transition-state theory on r2SCAN+rVV10 run on OH-terminated α-cristobalite SiO2(101) with 4.9 OH nm⁻² as single silanols, reaction O-SiH3* + HCOOH → O-SiH2(O2CH)* + H2 (co-reactant's ligand exchange; following O-H* + SiH3(NiPr2) → O-SiH3* + HNiPr2; the grafted Si is bonded to one O of the surface), 1.63 nm² surface cell (remark: this method missed its lab check on barriers) finished: log10 of the rate constant of crossing the barrier in s⁻¹ (from the adsorbed state, 300 °C) = 1.6, log10 of the rate constant of crossing the barrier in s⁻¹ (from the adsorbed state, 400 °C) = 3.0